Simulation summary

Al(CH3CH(CH2)CH3)2* → Al(CH3CH(CH2)CH3)* + CH3CH(CH2)CH3* at the Al-terminated Ni2Al3 (10-11) surface / optB88-vdW//rev-vdW-DF2 (remark: this method puts whole depositions too far uphill) / reaction energy at infinite separation of the adsorbed species: -0.69 eV
a-In–Ga–Zn–O with cation ratio In:Ga:Zn = 1:2:1, O atom (bonded to 2 In, 1 Ga and 1 Zn at 1.87 to 2.50 Å), defect-free, quenched sample 6 / HSE06 on r2SCAN geometries (remark: such values missed their lab check; a learned potential made the glass; the sign means little, as η is near 1) / ¹⁷O QCC (C_Q): 2.62 MHz
Si4O5N2 on (001) silicon, N atom (bonded to 1 B at 1.51 Å and 2 Si at 1.74 to 1.77 Å; bonded to the added B; 2.8 Å into the amorphous Si4O5N2 from the interface) at a Si dangling bond (backed by two N and one O) with B in place of the Si (charge 0; 4.0 Å into the amorphous Si4O5N2 from the interface) in a stack / HSE06 ΔSCF (remark: atoms' shifts narrowly missed their lab check; one small model of the interface) / N 1s core-electron binding energy shift (ΔCEBE), zeroed at the interior average of the amorphous Si4O5N2 film without the defect: 0.11 eV
6-cation-layer rutile (P42/mnm) GeO2(101) slab in vacuum, 2×1 cell, with 1 × (O replaced by 2 Cl) on each face per 46 Å² cell / LDA on r2SCAN+rVV10 geometries (remark: not checked against measurements) / surface energy (mean of both faces, relative to the crystal and free HCl and H2O at 0 K): 1.35 J/m2 / energy relative to the bulk rutile (P42/mnm) phase and free HCl and H2O at 0 K: 325.4 meV per cation / substitution energy per O replaced with 2 Cl, relative to the clean slab, with HCl as reactant and H2O as by-product (negative if exothermic): -1.716 eV / magnitude of the vacuum-level step across the film: 0.04 eV
amorphous SiOCN network in which 11% of the atoms are hydrogen (simulation cell Si40O40N18C10H14), reaction Si-C + H2S → Si-SH + H-C of one molecule with one Si-C bond, at one 2.03 Å bond picked for a low transition state, with the attacked Si bonded to 1 O, 1 N and 2 C, and the leaving C to 4 Si at angles of 99°, 115° and 116° to the bond / r2SCAN on r2SCAN+rVV10 geometries (remark: barely checked against measurements; the glass is a bond-switching model; probably about 0.2 eV too low, to judge by coupled cluster on molecules; the highest of 2 saddles) / TS energy (relative to the isolated molecule and bare glass): 1.73 eV / ΔE‡ relative to the molecule's lowest minimum beside the bond: 1.98 eV
bare wurtzite ZnO(10-10), ordered monolayer of the phosphonic acid C12H11O3P (R-PO(OH)2 → RPO3H* + H*, R = biphenyl-4-yl, H* on a surface anion), 2.39 molecules per nm², 2 per cell / rev-vdW-DF2 (remark: this kind of calculation missed its lab check; protons moved, so the layer isn't quite the equation's product) / d_SAM (top uncoated-surface atom to top adsorbate atom, excl. H): 8.4 angstrom
HfO2(001) (monoclinic, hydroxylated, bridging OH at 7.6 nm⁻²), surface O atom (bonded to O and 3 Hf; 2.2 Å below the adsorbate-free surface's top heavy atom) beside reacted F2 (split into 2 × F (on Hf)), coverage 0.95 per nm² / r2SCAN+rVV10 (remark: other products may be lower) / internuclear distance of the oxygen-oxygen bond: 1.48 angstrom / minimum bond distance r_min(O–Hf): 2.22 angstrom / longest O-Hf bond distance: 2.49 angstrom
amorphous In-Zn oxide (In:Zn = 2:1), O atom (bonded to 2 In and 1 Zn; 3.26 Å from the defect) at an O vacancy with one H 2.8 Å away (charge -1; as H on metal; the missing O was bonded to 3 In; the metals nearest to the vacant site are In at 1.4 Å, Zn at 2.0 Å, Zn at 2.4 Å, In at 2.5 Å and Zn at 3.2 Å) / HSE06 on r2SCAN geometries (remark: such values missed their lab check; a learned potential made the glass; the structure isn't a minimum in HSE06; it may ionize in a larger cell; metals trap two of the electrons, and in HSE06 such forms are almost never as stable as charge +1) / ¹⁷O QCC (C_Q): 5.59 MHz
zircon (ZrSiO4), oxygen monovacancy, charge +1, spin 1/2, about Cs symmetry, nucleus: Si with 3 O at 1.61 Å, with the most spin / r2SCAN on HSE06 geometries (remark: this charge is never the stable one; the isotropic part lacks core polarization) / isotropic part of the ²⁹Si hyperfine tensor: -514 MHz / ²⁹Si anisotropic hyperfine parameter b (with A∥ = a + 2b): -40.5 MHz
aqueous conversion of [VCl2(OH)2(H2O)2]⁻ (octahedral, triplet) to [VCl2(OH)2(H2O)]⁻ (trigonal bipyramidal, triplet), balanced by liquid water / PBE0-D3(BJ)/SMD//B3LYP-D4 with no outer waters (remark: not checked against measurements) / Gibbs energy change under standard-state conditions at 25 °C: -12.9 kJ/mol
monoclinic zirconium dioxide, complex of calcium replacing zirconium and an oxygen monovacancy, charge +1, spin 1/2, on the O site with 3 Zr at a mean 2.09 Å, about C1 symmetry, nucleus: Ca with 6 O at 2.21 to 2.33 Å, part of the defect, 2.27 Å from the atom with the most spin / DD-PBE0 on HSE06 geometries (remark: this charge is never the stable one; the isotropic part lacks core polarization) / ⁴³Ca Fermi-contact hyperfine constant: 2.04 MHz / anisotropic ⁴³Ca hyperfine constant b (A∥ = a + 2b): -0.66 MHz
β-Si3N4(0001) with 6.0 NH2 and 6.0 NH per nm², band of the rock of NH2 bonded to Si (the 3rd highest in wavenumber of 3 such; one mode per cell) at the reacting site after the step N-H* + Hf(NEtMe)4 → N-Hf(NEtMe)3* + HNEtMe, 1.5 nm² cell / r2SCAN+rVV10 (remark: not checked against measurements; the product may have lower forms) / IR intensity per cell from the dynamic dipole normal to the surface: 0.3 km/mol
arsenic vacancy near the interface between Al2O3 and Ga-terminated GaAs(001), 4.7 Å into the GaAs from interface 1, the upper cation-terminated (001) face of GaAs against Al2O3, at a site bonded to 4 Ga / r²SCAN (remark: one site in one model; one charge is only metastable; the same calculation in HSE06 missed its lab check) / E_t − E_v (+2/+1), GaAs: -0.46 eV
Be at the Σ9 (114)[1-10] symmetric tilt grain boundary in bcc Mo, one solute atom per 0.84 nm² / r²SCAN (remark: this method missed its lab check) / impurity segregation energy from substitutional solution in bulk molybdenum, energetically most favourable site (negative if bound): -1.23 eV
Si vacancy near the interface in a HfO2/SiO2/Si(001) stack, 4.4 Å into the Si from interface 1, the upper (001) face of Si against SiO2, at a site bonded to 4 Si / r²SCAN (remark: one site in one model; a nearby site is lower; a lower state of another sort isn't counted; a broken-symmetry spin state; the same calculation in HSE06 missed its lab check) / disproportionation energy U_eff for 2 D^q → D^(q+1) + D^(q−1), q = 0: 0.12 eV
an As vacancy near the interface of HfO2 on Ga-terminated GaAs(001), 7.6 Å into the GaAs from interface 1, the upper cation-terminated (001) face of GaAs against HfO2, at a site bonded to 4 Ga / TASK (remark: one site in one model; includes a wider rearrangement of the stack; the same calculation in HSE06 missed its lab check) / disproportionation energy U_eff for 2 D^q → D^(q+1) + D^(q−1), q = -1: 1.09 eV